formula & space group & system & theory & remark & result \\
\hline
Zn$_2$Au$_3$Cu$_3$Ba$_8$ & Fmm2 & - & LDA & doubtful: it includes the strain energy of another functional's geometry & ΔH$_{mix}$ relative to Ba$_4$Au$_3$Zn (Pmm2) and Ba$_4$Cu$_3$Zn (Pmm2) -4.612 meV per atom \\
chalcopyrite CuBS$_2$ & - & Li replacing B, site fraction 1/10 & HSE06 & doubtful: it includes the strain energy of another functional's geometry & substitution energy E$_{sub}$ 0.80 eV \\
Ni$_5$AuSe$_8$ & I$\bar{4}$m2 & - & r2SCAN+SOC & - & DOS within ~0.4 eV of E$_F$ 0.595 states/eV per atom \\
(010)-oriented ZnCdS$_2$ surface & Cm & t$_{film}$ = 9.8 Å & HSE06 & - & surface energy 0.41 J m-2 \\
Hf3Zr4TiN8 & R-3m & S substituting for N (next to 3 Hf and 3 Zr), 1 in 16 & HSE06 & doubtful: it includes the strain energy of another functional's geometry & substitution energy E$_{sub}$ 2.97 eV \\
ZnPd$_2$Ba$_6$ & P$\bar{3}$1m & - & PBEsol & - & bulk modulus 17 GPa \\
Cs2NbClI5 & I4mm & Br substituting for Cl, 1 in 4 & LDA & - & DOS within ~0.4 eV of E$_F$ 0.786 states/eV per atom \\
NiRh$_2$ & Pmmn & - & MACE-MPA-0 (machine-learned potential) & - & average volume per atom 13.3 Å³/atom \\